First-principles data

formula & space group & method & ΔE$_f$ [eV per atom] \\
\hline
La$_3$LuO$_6$ & No. 148 & SevenNet-0 (machine-learned potential) & -3.5 \\
KLaSn2O6 & P4/mmm & MACE-MPA-0 (machine-learned potential) & -2.3 \\